First-principles data

Q: What does r2SCAN+D4 give for ZnO?
A: The a-axis lattice constant is 3.227 Å and the lattice parameter c is 5.193 Å.
As measured, it has a = 3.249, c = 5.207 Å (wurtzite, 298 K, natural zincite).

Task: estimate the MS2 result for Zr2SnC MAX phase (P63/mmc).
Answer: a-axis lattice constant 3.364 Å and lattice parameter c 14.660 Å
When Zr2SnC (P63/mmc) is measured, a = 3.358, c = 14.57 Å (211 MAX phase).